orthorhombic AsBa₄BiO in Cmcm
functional: r2SCAN shifted to the HSE06 gap+SOC
index of refraction along a at a wavelength of 589 nm: 3.24
RI at 589 nm (along b): 3.59
c-axis refractive index at 589 nm: 3.24